Simulation summary

α-cristobalite SiO2(101) with 4.9 single silanols per nm², surface O atom (bonded to H and Si, and to Hf of the adsorbate; 0.2 Å below the adsorbate-free surface's top heavy atom) beside the adsorbed product of the step B-O-H* + Hf(NMe2)4 → B-O-Hf(NMe2)3* + HNMe2 (earlier: BCl3 binds at O-H and loses Cl as HCl, then H2O replaces the grafted group's Cl with OH, releasing HCl (twice)), coverage 0.61 per nm²; HSE06 ΔSCF on r2SCAN+rVV10 geometries (remark: its lab check passed, but had no case like this; the product may have lower forms); oxygen 1s ionisation energy referred to the adsorbate-free surface's vacuum level after calibration against a single measured line 538.68 eV; oxygen 1s core-electron binding energy shift (ΔCEBE) from the same level in the substrate 0.72 eV